[DFT-r2SCAN] CsSc3RuRhSn (space group I4/mmm, no. 139): density = 5.58 g/cm³, energy above competing phases = 72 meV/atom, cohesive energy = 4.60 eV/atom, states at Fermi level = 0.29 per eV per atom